Tb2O2Te(101)/CeO2(111)
functional: r2SCAN+rVV10
ideal work of separation: 0.99 J m-2
smallest cross-interface atomic separation: 2.28 Å
interface dipole (ID): -1.30 eV

amorphous Hf0.7Zr0.3O1.45N0.36/GaN interface
functional: r²SCAN
remark: a learned potential made the glass
ρ (insulator): 8.252 g cm⁻³
gate dielectric optical permittivity ε_opt: 5.001

Al(111) on C-ended WC(0001) (tungsten carbide structure)
functional: r2SCAN+rVV10
interfacial separation: 1.32 Å

IrO2(100)/Sn(100)
functional: r2SCAN+rVV10
ideal work of separation: 2.28 J m-2
smallest cross-interface atomic separation: 2.07 Å
Φ(IrO2) − Φ(Sn): 2.08 eV